compound & space group & case & method & remark & result \\
\hline
CsClF6 & R-3m & (11-20) surface, 5.7 Å film & HSE06 & - & CBM depth below vacuum 4.12 eV \\
rhombohedral MgRh$_2$BiO$_6$ & R3 & neutral rhodium-site vacancy (V$_{Rh}$) (site 1 of 2), 40-atom supercell & r2SCAN & - & mean outward displacement of first-shell atoms from the defect site 0.098 angstrom; largest displacement magnitude among host-lattice atoms 0.257 angstrom \\
monoclinic Cu$_2$Al$_2$SeTe$_3$ & C2 & iodine replacing tellurium (I$_{Te}$) (site 1 of 2), I doping level: 8.33% & GAM & - & calculated maximum gap around the Fermi energy 0.867 eV; calculated E$_{LUMO}$ − E$_{HOMO}$ 0.000 eV \\
Sc2Pt4AlSi3 & P-4m2 & neutral Sc-on-Pt antisite (site 3 of 3), 40-atom cell, from the pure elements & PBEsol & - & ΔE$_f$ 3.33 eV \\
(001) cubic MnGa$_{12}$ surface & Im$\bar{3}$ & t$_{film}$ = 3.7 Å & HSE06 & doubtful & E$_{vac}$ − E$_F$ 4.09 eV \\
(100) monoclinic BaSr$_4$Ca$_8$ surface & C2/m & t$_{film}$ = 18.9 Å & r2SCAN & - & surface energy σ 0.52 J m⁻² \\
rhombohedral Hf$_2$VS$_6$ & R$\bar{3}$ & - & rVV10 & - & electronic density of states near the Fermi level (within about 0.2 eV) 0.520 states/eV per atom; electron spin polarization in an energy window around E$_F$ 96.59 %; max. atomic spin moment m$_s$ 1.069 μB \\
tetragonal Mg$_{12}$Zn$_2$AlGa & P4/mmm & - & PET-OMat-S (machine-learned potential) & - & speed of sound (shear waves, polycrystal) 2.575 km s⁻¹; Debye characteristic temperature from elastic data 313.0 K \\
α-Sr2VO4 & I4/mmm & (100) surface, 9.4 Å film & r2SCAN & - & electronic density of states near the Fermi level (within about 0.2 eV) 0.148 states/eV per atom; electron spin polarization in an energy window around E$_F$ 95.07 %; max. atomic spin moment m$_s$ 1.109 μB \\
monoclinic CuHg$_2$InSe$_4$ & Cm & - & PBEsol & - & bulk modulus B$_0$ 53 GPa \\
Hf2ZrSe2Te4 & P3m1 & Sb substituting for Se (next to 3 Zr), 1 in 8 & rev-vdW-DF2 & doubtful: it includes the strain energy of another functional's geometry & substitutional energy 2.05 eV \\
monoclinic Ti$_3$Cu$_2$Al$_4$ & C2/m & - & PET-OMAD-S (machine-learned potential) & - & bulk modulus B$_0$ 112 GPa \\
trigonal ordered CdS$_{0.5}$Te$_{0.5}$ & P3m1 & neutral tellurium-site vacancy (V$_{Te}$) (site 2 of 3), 36-atom host supercell, chemical potentials taken from the elemental phases & PBEsol & doubtful: two programs disagree under PBEsol & ΔE$_f$ 1.89 eV \\
Cu2Sb2Se5 & - & neutral Sb vacancy in a sheet, 36-atom cell & r2SCAN & - & electronic density of states near the Fermi level (within about 0.4 eV) 0.451 states/eV per atom \\
HfPd4In3 & I4/mmm & (100) surface, 11.6 Å film & HSE06 & - & E$_{vac}$ − E$_F$ 4.49 eV \\
(100) tetragonal CaPt$_2$GeSi surface & P4/nmm & t$_{film}$ = 12.7 Å & vdW-DF3-opt2 & - & electronic density of states near the Fermi level (within about 0.2 eV) 0.367 states/eV per atom \\
(100) tetragonal Fr$_2$PtH$_2$ surface & I4/mmm & t$_{film}$ = 8.8 Å & HISS & - & CBM depth below vacuum 1.32 eV \\
(001) orthorhombic HfMoGe surface & Pnma & t$_{film}$ = 12.4 Å & HSE06 & - & electronic density of states near the Fermi level (within about 0.2 eV) 0.415 states/eV per atom \\
NiAs-type PtSn & - & zinc replacing tin (Zn$_{Sn}$), 1 of 24 replaced & LDA & doubtful: it includes the strain energy of another functional's geometry & substitutional energy 0.73 eV \\
Mn$_2$CoO$_6$ & - & two-dimensional (2D) nanosheet & PBEsol & doubtful & CBM depth below vacuum 7.44 eV \\
(11$\bar{2}$0) hexagonal ordered W$_{0.5}$Mo$_{0.5}$Ge surface & P$\bar{6}$m2 & t$_{film}$ = 7.9 Å & r²SCAN+SOC & doubtful & E$_{vac}$ − E$_F$ 4.48 eV \\
(100) monoclinic V$_5$Ru$_2$ surface & C2/m & t$_{film}$ = 4.6 Å & PBEsol & - & E$_{vac}$ − E$_F$ 4.12 eV \\
tetragonal MgCd$_2$HgTe$_4$ & I$\bar{4}$ & arsenic replacing tellurium (As$_{Te}$), 1 of 16 replaced & r²SCAN+D3(BJ)-ATM & doubtful & total spin moment per cell 0.250 μB; max. atomic spin moment m$_s$ 0.059 μB \\
fluorite-type PtSn$_2$ & Fm$\bar{3}$m & lutetium replacing tin (Lu$_{Sn}$), 1 of 16 replaced & TM & - & electronic density of states near the Fermi level (within about 0.4 eV) 0.358 states/eV per atom \\
ReS2Se6W3 & #6 & neutral selenium-site vacancy (site 1 of 6), 24 atoms per supercell, pure elements as reference & HSE06 & doubtful: it includes the strain energy of another functional's geometry & ΔE$_f$ 2.90 eV \\
monoclinic Hg$_8$S$_6$TeSe & Cm & - & r2SCAN & - & average bond length from Te to its 4 closest atoms 2.782 angstrom; average bond length from Se to its 4 closest atoms 2.678 angstrom \\
triclinic KNa$_2$YBr$_3$Cl$_3$ & P1 & - & SCAN & doubtful & CBM effective mass 4.06 mₑ \\
TiHg & - & (101)-cut slab, approx. thickness 14 Å, Ag instead of the outermost Hg & HSE12 & doubtful & E$_{vac}$ − E$_F$ 4.01 eV \\
hexagonal Sc$_3$Pd$_2$Zn$_3$ & P$\bar{6}$2m & neutral scandium-site vacancy (V$_{Sc}$), 24-atom host supercell, chemical potentials taken from the elemental phases & PBEsol & - & ΔE$_f$ 2.59 eV \\
tetragonal AgCu$_7$ & I4/mmm & - & r2SCAN & - & electronic density of states near the Fermi level (within about 0.2 eV) 0.292 states/eV per atom \\
rhombohedral ordered AlAs$_{0.4}$Sb$_{0.6}$ & R3m & - & DD-r²SCANH & - & calculated maximum gap around the Fermi energy 1.478 eV; calculated E$_{LUMO}$ − E$_{HOMO}$ 1.478 eV \\
(100) tetragonal LaAgOSe surface & P4/nmm & t$_{film}$ = 8.2 Å & r2SCAN & - & CBM depth below vacuum 2.43 eV \\